First-principles data

DFT-PBEsol gives PdPtTe2 (space group P-3m1) (1 + 1 superlattice) an energy of formation of -0.31 eV/atom.
MACE-MPA-0 (machine-learned potential) predicts that CuCNSe (space group #186) has an energy of formation of 0.17 eV/atom.
r2SCAN+SOC gives Ta6WIr5 (space group Cmmm) (remark: doubtful: it includes the strain energy of another functional's geometry) an energy of formation of -0.46 eV/atom.
DFT (r2SCAN) predicts that ordered Mo₀.₅W₀.₅Fe₃ (space group #38) (1 + 1 superlattice) (remark: doubtful) has an energy of formation of 0.15 eV/atom.
r2SCAN+SOC predicts that ordered Hf₀.₅Zr₀.₅Nb₂N (space group #11) (2 + 2 superlattice) (remark: doubtful: it includes the strain energy of another functional's geometry) has an energy of formation of -0.92 eV/atom.
r2SCAN+rVV10 predicts that the Mg-Y compound Mg₅Y (space group #65) (remark: doubtful: it includes the strain energy of another functional's geometry) has an energy of formation of -0.05 eV/atom.
DFT (r2SCAN) gives the Cu-Ag-Cd compound CuAgCd₁₀ (space group #123) (1 + 1 superlattice) an energy of formation of 0.04 eV/atom.
DFT-PBEsol gives ordered Mg₀.₅Cd₀.₅S (space group #122) an energy of formation of -1.02 eV/atom.
DFT (r2SCAN) predicts that TaTiCo2Pt2Al2 (space group P2/m) (2 + 2 superlattice) has an energy of formation of -0.53 eV/atom.
SCAN+rVV10 gives the Mn-Fe-Co-Ga compound MnFeCo₆Ga₄ (space group #65) (1 + 1 superlattice) (remark: doubtful: it includes the strain energy of another functional's geometry) an energy of formation of -0.26 eV/atom.
DFT (r2SCAN) gives YNi2SiGe (space group Pma2) (2 + 2 superlattice) an energy of formation of -0.79 eV/atom.
hybrid DFT (HSE06) predicts that the manganese gallium boride MnGaB (space group #12) has an energy of formation of 0.43 eV/atom.
hybrid DFT (HSE06) predicts that the lithium lanthanum bismuth selenide Li₂LaBiSe₄ (space group #10) has an energy of formation of -1.35 eV/atom.
DFT (r2SCAN) predicts that the Ca-Mg-La-Ga compound CaMgLa₂Ga₈ (space group #115) (2 + 2 superlattice) has an energy of formation of -0.42 eV/atom.
DFT (LDA) predicts that the Zr-Ti-Mn-Rh compound Zr₂Ti₂Mn₃Rh (space group #99) (2 + 2 superlattice) (remark: doubtful: it includes the strain energy of another functional's geometry) has an energy of formation of -0.11 eV/atom.
DFT (LDA) gives ordered ScZr₁.₅Ti₁.₅P₂ (space group #31) (2 + 2 superlattice) (remark: doubtful: it includes the strain energy of another functional's geometry) an energy of formation of -1.15 eV/atom.
LAK predicts that the Pb-Zr compound PbZr₃ (space group #139) (remark: doubtful: it includes the strain energy of another functional's geometry) has an energy of formation of -0.07 eV/atom.
MACE-MPA-0 (machine-learned potential) predicts that the lanthanum iridium nickel phosphide La₂Ir₃NiP₄ (space group #115) has an energy of formation of -1.01 eV/atom.
SevenNet-0 (machine-learned potential) gives the scandium rhodium nickel carbide ScRh₂NiC (space group #123) an energy of formation of -0.48 eV/atom.
MACE-MPA-0 (machine-learned potential) predicts that ordered Cs₀.₇₅Rb₀.₂₅SnBi (space group #8) has an energy of formation of -0.28 eV/atom.
PET-MAD-S 1.6 (machine-learned potential) predicts that the Ta-Ti-W compound TaTiW₂ (space group #47) (3 + 3 superlattice) has an energy of formation of -0.03 eV/atom.
DFT-PBEsol predicts that Ba₂SbSnAs (space group #11) has an energy of formation of -0.83 eV/atom.
DFT-PBEsol predicts that ordered Cu₂GeTe₀.₅S₀.₅Se₂ (space group #8) (2 + 2 superlattice) has an energy of formation of -0.19 eV/atom.
mBEEF gives Ti2Pd2SiGe (space group Pmc21) (4 + 4 superlattice) (remark: doubtful: it includes the strain energy of another functional's geometry) an energy of formation of -0.86 eV/atom.
PET-OMat-S (machine-learned potential) predicts that ordered PbMgSnTe₁.₅Se₁.₅ (space group #6) (1 + 1 superlattice) has an energy of formation of -0.58 eV/atom.
rMS-RPBEl gives WV2Re2Al (space group Imm2) (1 + 1 superlattice) (remark: doubtful: it includes the strain energy of another functional's geometry) an energy of formation of -0.09 eV/atom.
In the lab, Cr2Nb (Fd-3m) shows a formation enthalpy of -20.9 kJ/mol (cubic, 298 K). SevenNet-l3i5 (machine-learned potential) predicts that C15 Cr₂Nb (space group #227) has an energy of formation of -0.11 eV/atom.
DFT (r2SCAN) gives the manganese cobalt silicide MnCoSi (space group #62) an energy of formation of -0.48 eV/atom.
DFT (r2SCAN) predicts that the Au-Cu-Pd-In compound Au₆CuPdIn₂ (space group #156) (1 + 1 superlattice) has an energy of formation of -0.07 eV/atom.
DFT (LDA) predicts that RuCoCaSiGe (space group #99) (1 + 1 superlattice) (remark: doubtful: it includes the strain energy of another functional's geometry) has an energy of formation of -0.60 eV/atom.
rMS-RPBEl gives the Hf-Sn compound HfSn₂ (space group #63) (remark: doubtful: it includes the strain energy of another functional's geometry) an energy of formation of -0.29 eV/atom.
DFT-PBEsol predicts that the Ti-Zn-Sn compound Ti₆ZnSn (space group #123) (2 + 2 superlattice) has an energy of formation of -0.22 eV/atom.